Calculated properties

[r²SCAN on r²SCAN+rVV10 geometries] dried amorphous SiO2, with strained, exposed Si and 1.4 free OH per nm², C atom (in C2H5S; bonded to 3 H and C) of reacted EtSH (split into C2H5S (on Si) and H (on O)), coverage 0.69 per nm² (remark: one small patch, and a learned potential made the glass; the surface is metastable, as it has a lower form; other products may be lower): net Bader charge of the carbon atom in the ground state = 0.02 e, Bader charge on core-ionised C, counting the hole's positive charge = -1.09 e, number of electrons gained by the adsorbate on core-hole formation from Bader analysis, which overestimates the charge transfer = 0.11
[r²SCAN on r²SCAN+rVV10 geometries] bare Ru(0001) slab, C atom (in C10H24N3W; bonded to 3 H and C; one of 6 alike) of reacted W(NtBu)2(NMe2)2 (split into C10H24N3W (on Ru) and C2H6N (on Ru)), adsorbate coverage of 0.63 per nm² (remark: other products may be lower): net Bader charge of the carbon atom in the ground state = 0.03 e, CLS_max − CLS_min for C 1s over like atoms (initial state) = 0.41 eV
[r²SCAN on r²SCAN+rVV10 geometries] a-HfO2 with OH coverage of 6.7 nm⁻², C atom (in CO2; bonded to 2 O, and to O of the surface) of reacted CO2 (turned into CHO3 (with OH from the slab, on Hf)), adsorbate coverage of 0.84 per nm² (remark: one small patch, and a learned potential made the glass; other products may be lower): net Bader charge of the carbon atom in the ground state = 2.33 e
[r²SCAN on r²SCAN+rVV10 geometries] clean (100) surface of silicon with p(2×2) ordering of buckled dimers, C atom (bonded to 2 O and C, and to Si of the surface) of intact adsorbed CF3COOH, adsorbate coverage of 0.85 per nm² (remark: at best metastable, as a reacted form is lower): net Bader charge of the carbon atom in the ground state = 0.60 e, Bader charge on core-ionised C, counting the hole's positive charge = -0.17 e, number of electrons gained by the adsorbate on core-hole formation from Bader analysis, which overestimates the charge transfer = 0.36